DFT results

r2SCAN+rVV10 predicts that W (110) bonded to monoclinic tungsten trioxide-structured WO3 (010) has an interface spacing of 1.09 Å.
r2SCAN+rVV10 gives Nb (110) bonded to HfO2 (001) (tetragonal zirconia type) an interface spacing of 1.44 Å.
r2SCAN+rVV10 gives Mo (110) bonded to La-terminated X1 oxyorthosilicate-structured La2SiO5 (010) an interface spacing of 1.91 Å.
r2SCAN+rVV10 gives Hf (0001) bonded to HfO2 (100) (polar orthorhombic hafnia type) an interface spacing of 1.41 Å.
r2SCAN+rVV10 predicts that Mo(110) on ZrSiO4(101) (zircon structure) has an interface spacing of 2.15 Å.
r2SCAN+rVV10 gives CuPd (110) bonded to rutile-structured SnO2 (110) an interface spacing of 1.65 Å.
r2SCAN+rVV10 predicts that Ir (111) bonded to N-terminated ε-Fe2N-structured Ta2N (11−21) has an interface spacing of 1.61 Å.
r2SCAN+rVV10 predicts that TiAl (101) bonded to W-terminated CuAl2-structured W2B (001) has an interface spacing of 2.17 Å.
r2SCAN+rVV10 predicts that Rh (111) bonded to orthorhombic perovskite-structured SrSnO3 (001) (remark: the interface didn't stay intact) has an interface spacing of 1.45 Å.
r2SCAN+rVV10 predicts that Ta (110) bonded to C40-structured TaSi2 (11−21) has an interface spacing of 1.93 Å.
r2SCAN+rVV10 gives Ni (111) bonded to A-type sesquioxide-structured La2O3 (0001) an interface spacing of 1.70 Å.
r2SCAN+rVV10 predicts that Au(001) on MgAl2O4(001) (spinel structure) has an interface spacing of 2.61 Å.
r2SCAN+rVV10 gives Cu (001) bonded to β-NaFeO2-structured LiGaO2 (010) an interface spacing of 1.83 Å.
r2SCAN+rVV10 predicts that Sn (100) bonded to zinc blende-structured BP (110) has an interface spacing of 2.31 Å.
r2SCAN+rVV10 gives Mo(110) on CaTiO3(001) (orthorhombic perovskite structure) an interface spacing of 1.44 Å.
r2SCAN+rVV10 predicts that CoAl (110) bonded to fluorite-structured CaF2 (111) has an interface spacing of 2.29 Å.
r2SCAN+rVV10 gives Au (001) bonded to lithium niobate-structured LiTaO3 (10−10) an interface spacing of 1.71 Å.
r2SCAN+rVV10 predicts that Pd(111) on La2SiO5(100) (X1 oxyorthosilicate structure) has an interface spacing of 2.27 Å.
r2SCAN+rVV10 predicts that Ni (111) bonded to Zr-terminated orthorhombic perovskite-structured CaZrO3 (010) has an interface spacing of 1.73 Å.
r2SCAN+rVV10 gives In (101) bonded to Al2O3 (01−12) (corundum type) an interface spacing of 2.47 Å.
r2SCAN+rVV10 predicts that Sb (0001) bonded to ZrO2 (100) (polar orthorhombic hafnia type) has an interface spacing of 2.44 Å.
r2SCAN+rVV10 gives Cu(111) on YF3(001) (β-YF3 structure) an interface spacing of 1.99 Å.
r2SCAN+rVV10 gives Nb(110) on MgTiO3(0001) (ilmenite structure) an interface spacing of 1.63 Å.
r2SCAN+rVV10 predicts that AgMg (110) bonded to ZrO2 (001) (baddeleyite type) has an interface spacing of 1.69 Å.
r2SCAN+rVV10 predicts that Ir (111) bonded to scheelite-structured CaWO4 (112) has an interface spacing of 1.93 Å.
r2SCAN+rVV10 gives Al(001) on Hf-ended SrHfO3(101) (orthorhombic perovskite structure) an interface spacing of 1.96 Å.
r2SCAN+rVV10 gives Pt (111) bonded to zircon-structured HfSiO4 (100) an interface spacing of 2.01 Å.
r2SCAN+rVV10 gives Pd (001) bonded to BN (0001) (layered boron nitride type) an interface spacing of 2.73 Å.
r2SCAN+rVV10 gives Ir (111) bonded to C (110) (diamond type) an interface spacing of 1.90 Å.
r2SCAN+rVV10 gives Y (0001) bonded to TiSi2 (001) (C54 type) an interface spacing of 2.00 Å.
r2SCAN+rVV10 gives K (110) bonded to δ-MoN-structured MoN (10−10) an interface spacing of 2.27 Å.
r2SCAN+rVV10 gives Pd (111) bonded to orthorhombic perovskite-structured NaTaO3 (010) an interface spacing of 2.22 Å.